- ordered ZnSn0.5Ge0.5O3 (R3), Li substituting for Zn (Li(Zn)) (3-fold site), 25% Li doping: LDA lattice constant a 5.100 Å, unit cell dimension c 13.61 Å, average bond length at the dopant site (3 nearest neighbors) 1.936 Å, ΔV/V (per-atom volumes) -1.315 %
- In2Ga3As4Sb (R3m), (11-20) surface, 6.3 Å film: r2SCAN IP 5.13 eV
- RhCo (R-3m), (10-11) surface, 9.0 Å film: r2SCAN (remark: doubtful: it includes the strain energy of another functional's geometry) surface energy per unit area 2.24 J/m^2
- Zn3Li (P6_3/mmc), neutral Li vacancy (V(Li)), supercell size: 24 atoms: r2SCAN mean outward NN displacement Δr around the defect -0.043 Å, maximum atomic displacement in the host lattice 0.058 Å